SnHfCd$_{2}$O$_{6}$ (P4/m, #83) by PBEsol => atomic volume 12 Å³ per atom
Ni$_{2}$CoSi$_{6}$ (I4/mmm, #139), -1% biaxial strain in the (110) plane by SevenNet-l3i5 (machine-learned potential) => strain energy 0.768 meV/atom, avg. in-plane stress (+ = tension) -0.925 GPa
WNbSe$_{2}$Te$_{2}$ (P3m1, #156), +1.2% uniaxial strain along [1-100] by rev-vdW-DF2 => atomic volume 24 Å³ per atom
FeCrBr$_{6}$, 2D sheet, -1.6% biaxial strain in its plane by rSCAN (remark: not the ground state) => magnetization M 1.0 μB/atom